Computed values

When a surface Ru atom (bonded to H and 9 Ru, and to Al of the adsorbate; level with the adsorbate-free surface's top heavy atom) beside reacted AlHMe2 (split into CH4Al (on Ru) and CH3 (on Ru)) on clean Ru(0001) (adsorption density 0.99 nm⁻²) is calculated with r2SCAN ΔSCF on r2SCAN+rVV10 geometries (remark: its lab check passed, but had no case like this; other products may be lower), the BE(Ru 3d5/2) relative to the Fermi edge with single-line experimental calibration is 279.76 eV, the ΔE<sub>B</sub>(Ru 3d5/2) relative to the substrate line is -0.24 eV, the ΔBE_initial(Ru 3d5/2) vs. substrate peak is -0.30 eV and the final-state contribution to the Ru 3d5/2 core-level shift relative to the substrate peak is 0.06 eV.